{"formula": "Ge2TiSiO8", "sg": "Pmmm", "xc": "r2SCAN meta-GGA", "heat of formation [eV atom⁻¹]": -2.5}
{"formula": "NiMnCo₅Fe₇", "sg": "#99", "xc": "N12", "remark": "doubtful: it includes the strain energy of another functional's geometry", "heat of formation [eV atom⁻¹]": 0.0}
{"formula": "Al4NP2As", "sg": "P3m1", "xc": "DFT-LDA", "remark": "doubtful: it includes the strain energy of another functional's geometry", "heat of formation [eV atom⁻¹]": -0.6}
{"formula": "PdOsSc₂", "sg": "#123", "xc": "PET-OMat-S (machine-learned potential)", "heat of formation [eV atom⁻¹]": -0.7}
{"formula": "VLi₃Te₄", "sg": "#215", "xc": "PET-OMAD-S (machine-learned potential)", "heat of formation [eV atom⁻¹]": -0.5}
{"formula": "Ga₄Nb₂Hf", "sg": "#71", "xc": "HSE06 hybrid DFT", "heat of formation [eV atom⁻¹]": -0.4}
{"formula": "Ni5Co2Cu4", "sg": "Cm", "xc": "r2SCAN meta-GGA", "heat of formation [eV atom⁻¹]": 0.1}
{"formula": "Ir₂MoTi₃", "sg": "#164", "xc": "MACE-MPA-0 (machine-learned potential)", "heat of formation [eV atom⁻¹]": -0.7}
{"formula": "Sn₂Ge₆Se₆TeS", "sg": "#44", "xc": "r2SCAN meta-GGA", "heat of formation [eV atom⁻¹]": -0.2}
{"formula": "GaHfZrC", "sg": "#156", "xc": "r2SCAN+rVV10", "heat of formation [eV atom⁻¹]": -0.9}
{"formula": "GaInN₂", "sg": "#26", "xc": "DFT-LDA", "remark": "doubtful: it includes the strain energy of another functional's geometry", "heat of formation [eV atom⁻¹]": -0.5}
{"formula": "ZrAg₃F₇", "sg": "#160", "xc": "PET-MAD-S 1.6 (machine-learned potential)", "heat of formation [eV atom⁻¹]": -2.5}